crystal	theory	remark	result
CuInS$_{2}$(101) [I$\bar{4}$2d] covered by BaTiO$_{3}$(11$\bar{2}$0) [R3m], coincidence cell 2	r²SCAN+rVV10	-	work of separation 0.839 J m-2; shortest interatomic distance across the interface 2.13 Å
CaCN$_{2}$(01$\bar{1}$2) [R$\bar{3}$m] covered by TiTe$_{2}$(0001) [P$\bar{3}$m1]	r²SCAN+rVV10	this method failed a lab check: work of separation	work of separation 0.317 J m-2
Ia-3 AgSbF6(100) on R-3m AgInO2(01-12)	r²SCAN+rVV10	-	work of separation 0.728 J m-2; shortest interatomic distance across the interface 2.35 Å; interface dipole potential -0.0678 eV
ZrSiO$_{4}$(110) [I4$_{1}$/amd] covered by TiC(100) [Fm$\bar{3}$m]	r²SCAN+rVV10	this method failed a lab check: work of separation	work of separation 0.921 J m-2
KBiS$_{2}$(10$\bar{1}$4) [R$\bar{3}$m] covered by ScNiSb(110) [F$\bar{4}$3m]	r²SCAN+rVV10	-	work of separation 1.07 J m-2; shortest interatomic distance across the interface 2.51 Å; interface dipole potential 0.984 eV
La$_{2}$O$_{2}$Se(01$\bar{1}$1) [P$\bar{3}$m1] covered by SrSe(100) [Fm$\bar{3}$m]	r²SCAN+rVV10	-	work of separation 0.499 J m-2; shortest interatomic distance across the interface 2.53 Å; interface dipole potential -0.123 eV
YPt$_{3}$(111) [Pm$\bar{3}$m] covered by Na(100) [Im$\bar{3}$m], coincidence cell 4	r²SCAN+rVV10	-	work of separation 1.59 J m-2; shortest interatomic distance across the interface 2.79 Å; contact potential across the interface -1.73 eV
TiSi$_{2}$(010) [Fddd] covered by Nb$_{4}$N$_{5}$(100) [I4/m]	r²SCAN+rVV10	-	work of separation 2.41 J m-2; shortest interatomic distance across the interface 1.85 Å; contact potential across the interface -1.10 eV
SnO$_{2}$(110) [P4$_{2}$/mnm] covered by K$_{2}$SnCl$_{6}$(110) [Fm$\bar{3}$m]	r²SCAN+rVV10	-	work of separation 0.457 J m-2; shortest interatomic distance across the interface 2.64 Å; interface dipole potential -1.09 eV
CaWO$_{4}$(001) [I4$_{1}$/a] covered by GeSe(001) [Pnma]	r²SCAN+rVV10	-	work of separation 0.266 J m-2; shortest interatomic distance across the interface 2.95 Å; interface dipole potential -0.315 eV
HfSe$_{3}$(001) [P2$_{1}$/m] covered by LaMg(100) [Pm$\bar{3}$m]	r²SCAN+rVV10	this method failed a lab check: work of separation	work of separation 2.24 J m-2
MoSe$_{2}$(0001) [P6$_{3}$/mmc] covered by Sr$_{2}$NBr(10$\bar{1}$4) [R$\bar{3}$m], coincidence cell 2	r²SCAN+rVV10	-	work of separation 0.458 J m-2; shortest interatomic distance across the interface 3.25 Å; interface dipole potential -1.09 eV
Y$_{2}$O$_{3}$(110) [Ia$\bar{3}$] covered by In$_{2}$O$_{3}$(110) [Ia$\bar{3}$]	r²SCAN+rVV10	-	work of separation 2.95 J m-2; shortest interatomic distance across the interface 2.14 Å; interface dipole potential 1.45 eV
Fm-3m Al(100) on I4/mcm TlInTe2(100), fit 3	r²SCAN+rVV10	this method failed a lab check: work of separation	work of separation 0.405 J m-2
Cs$_{2}$O(0001) [R$\bar{3}$m] covered by CaGa$_{4}$O$_{7}$(100) [C2/c]	r²SCAN+rVV10	-	work of separation 0.737 J m-2; shortest interatomic distance across the interface 2.11 Å; interface dipole potential 1.76 eV
Si(100) [Fd$\bar{3}$m] covered by Bi$_{4}$Ge$_{3}$O$_{12}$(100) [I$\bar{4}$3d], coincidence cell 2	r²SCAN+rVV10	-	work of separation 1.95 J m-2; shortest interatomic distance across the interface 1.64 Å; interface dipole potential 0.518 eV